Q: What does DFT-r2SCAN give for TiRu2PtAl2 (Cmmm, No. 65)?
A: The E_f is -0.96 eV/atom.

Task: estimate the PET-OMat-S (machine-learned potential) result for Al5N2P3 (R3m, No. 160).
Answer: E_f -0.63 eV/atom

Q: What does DFT-r2SCAN give for HfSi2GeO8 (Cmm2, No. 35)?
A: The E_f is -2.77 eV/atom.

Task: estimate the SCAN+rVV10 result for ordered GaTe0.5S0.5 (C2/m, No. 12).
Answer: E_f -0.50 eV/atom

Task: estimate the SOGGA result for Ir6Ge2Si (P-6, No. 174).
Answer: E_f -0.10 eV/atom

Task: estimate the TM result for ordered Hf0.5Zr0.5C (Pmmn, No. 59) (remark: doubtful: it includes the strain energy of another functional's geometry).
Answer: E_f -1.03 eV/atom

Task: estimate the SCAN+rVV10 result for ordered Zr0.5Ti0.5N (P-6, No. 174) (remark: doubtful: it includes the strain energy of another functional's geometry).
Answer: E_f -1.65 eV/atom

Q: What does PET-OMat-S (machine-learned potential) give for BaSrAl4 (Imm2)?
A: The E_f is -0.25 eV/atom.